Calculations on Hf2N2S(01-11) (P-3m1)/Sr4As2O(001) (I4/mmm) with r2SCAN+rVV10 yield a work of separation of 0.607 J/m², a shortest distance across of 2.66 Å and an interface dipole of 1.30 eV.
Calculations on WB(001) (I41/amd)/TaAs2(20-1) (C2/m) with r2SCAN+rVV10 yield a work of separation of 2.33 J/m², a shortest distance across of 2.07 Å and a contact potential of -0.473 eV.
Calculations on InSe(0001) (P63/mmc)/MoS2(0001) (R3m) with r2SCAN+rVV10 yield a work of separation of 0.244 J/m², a shortest distance across of 3.38 Å and an interface dipole of 0.0283 eV.
Calculations on TaIr3(100) (Pm-3m)/NiSb(10-10) (P63/mmc) with r2SCAN+rVV10 yield a work of separation of 3.11 J/m², a shortest distance across of 2.45 Å and a contact potential of 0.383 eV.